## MgPd7As2Te2 [I4/mmm], neutral antisite Te on the Pd sublattice (Te_{Pd}) (6-fold site), supercell size: 24 atoms, reference: pure elements
r²SCAN results
energy of formation: 2.03 eV

## Pd7Cu5 [C2/m]
r²SCAN results
shortest interatomic distance: 2.512 angstrom